First-principles data

[HSE] L10 MnPd (remark: not the ground state; without LO-TO splitting): top zone-centre optical mode = 203 1/cm
[r²SCAN] MgAg2SnSe4 [#111], uniaxial strain ∥ [001]: +1.5%: strain energy Es = 0.518 meV per atom, applied uniaxial stress (σ > 0 for tension) = 0.414 GPa
[GGA-PBEsol] SrSnV2O8 [#164], -4.5% biaxial (11-20) strain at constant perpendicular cell length: strain energy Es = 35.57 meV per atom, average in-plane normal stress (+ tensile, − compressive) = -9.095 GPa
[r²SCAN] BaLaTe2 [R-3m]: resistivity ρ at 300 K = 33.1 μΩ cm
[r2SCAN+D3(BJ)] BiSbSeTe2 [#10], uniaxial strain ∥ [010]: +1.5%: mean atomic volume = 32.2 Å³ per atom
[MACE-MPA-0 (machine-learned potential)] CoRhIn2O8 [#2]: polycrystalline transverse sound velocity = 2.962 km s⁻¹, θD from elastic constants = 434.3 K
[GGA-PBEsol] BaTlO6I [#149]: C33 = 81.71 GPa, C44 = 29.88 GPa, Poisson's ratio νH in the Hill approximation = 0.335, longitudinal sound speed in the polycrystalline material = 4.274 km s⁻¹, polycrystalline transverse sound velocity = 2.130 km s⁻¹, θD from elastic constants = 278.9 K
[LDA+U] Na3VO4 (sodium orthovanadate) [#215] (remark: without LO-TO splitting): top zone-centre optical mode = 833 1/cm
[r²SCAN] CsNa2Bi [#225]: E_form = -0.47 eV per atom
[GGA-PBEsol] BSiPN4 [#146]: calculated Eg (direct) = 4.541 eV
[r²SCAN] IrSb3 (iridium triantimonide) [#204], (111)-plane biaxial strain: -2.4%: calculated bandgap energy = 0.40 eV
[PET-OMat-S (machine-learned potential)] Ag2ZnSiS4 [Pmn21] (remark: without LO-TO splitting): top zone-centre optical mode = 505 1/cm